Simulation summary

PBEsol on r2SCAN geometries gives Fe migration by the vacancy mechanism in Ti5Si3 (P63/mcm) (on Ti's site, paired with a vacancy of Ti) a magnetic moment of the iron atom in the minimum-energy configuration of 0.73 μ_B.

RPBE on r2SCAN geometries predicts that interstitial iron diffusion in TiAlN2 (I41/amd, tetragonal) (alloy with an ordered atomic arrangement) has a magnetic moment of the iron atom in the minimum-energy configuration of 0.27 μ_B.